DFT results

Q: What does DFT-r2SCAN give for a (110)-oriented Au2Yb surface (I4/mmm, #139) (thickness t = 12.9 Å) (remark: doubtful)?
A: The electronic DOS in a window of about ±0.2 eV centered on the Fermi energy is 3.737 states/eV per atom.